ordered Al₀.₂₅In₀.₂₅Ga₀.₅Sb (Cm) by GGA-PBEsol => energy of mixing ΔE_mix (reference states: InGaSb₂ and AlGaSb₂, both in space group Cm) 2.064 meV atom⁻¹